crystal	symmetry	system	functional	tensile surface stress averaged over directions [N/m]
Sc3Ni2Si3 (010)	Cmcm, no. 63	terminated by 2 Sc over 2 Si	DFT-r2SCAN	0.9
LaSi5	C2/m	(100) surface, ending in Si over Si and Si	DFT-r2SCAN	1.6
Dy4MgRh (110)	F-43m, no. 216	terminated by Mg over Rh, 5 Dy and Dy6Mg2Rh2	DFT-r2SCAN	0.6
KTe3O6F	R-3	(01-12) surface, ending in Te over O	DFT-r2SCAN	-0.3
La2RhIn8	P4/mmm	(113) surface, ending in 2 In over LaIn	DFT-r2SCAN	0.9
manganese chromate (112)	Cmcm, no. 63	terminated by O over O, O and CrO	r2SCAN+U	0.8
Sc3Zn5	I4/mmm	(114) surface, ending in Sc2Zn3 over ScZn2	DFT-r2SCAN	1.4
EuCuAs (10-11)	P63/mmc, no. 194	terminated by a half-occupied layer of Eu over Cu	DFT-r2SCAN	-0.1
AgPtF5	C2/c	(11-1) surface, ending in Ag over F	DFT-r2SCAN	-0.1
titanium digermanide (010)	Cmcm, no. 63	terminated by Ge over Ti	DFT-r2SCAN	1.9
Ce2NCl3 (110)	Ibam, no. 72	terminated by a half-occupied layer of Cl over Cl	r2SCAN+U	0.3
monoclinic copper germanium sulfide (010)	Cc, no. 9	terminated by CuGeS2 over Cu2S2	DFT-r2SCAN	0.7
ZnFeSnO4 (101)	Imma, no. 74	terminated by a half-occupied layer of Fe over Zn	DFT-r2SCAN	-0.7
YSc2Mg6 (11-20)	P6/mmm, no. 191	terminated by Mg (out of 3 Mg) over 2 Mg (out of 3 Mg) and YSc2	DFT-r2SCAN	0.6
sigma-Nb2Al (100)	-	terminated by Al over 2 Nb	DFT-r2SCAN	2.0
Ni2CuSn	Fm-3m	(111) surface, ending in half a plane of Cu over Ni	DFT-r2SCAN	0.2
Ba2Rh2In3 (010)	C2/m, no. 12	terminated by Ba2Rh2In3 over Ba2Rh2In3	DFT-r2SCAN	0.8
Sc4RhPt2Zn (0001)	R-3m, no. 166	terminated by a half-occupied layer of Zn over Sc	DFT-r2SCAN	1.9
Zr2NiAl3 (01-12)	R-3m, no. 166	terminated by a half-occupied layer of Al over Zr	DFT-r2SCAN	2.4
CaNiZnSi2	I-4m2	(112) surface, ending in Si over CaNiZn	DFT-r2SCAN	0.4
Sr5Ag2Zn (101)	I4/mcm, no. 140	terminated by a half-occupied layer of Sr over Sr and Ag	DFT-r2SCAN	0.4
C3H10N2TeZn (100)	Pbcm, no. 57	terminated by H over CH2	r2SCAN+rVV10	0.0
Sc3IrGa5	P-62m	(10-10) surface, ending in Sc over Ga	DFT-r2SCAN	1.3
SrMgSi (100)	Pnma, no. 62	terminated by Sr over Mg	DFT-r2SCAN	0.9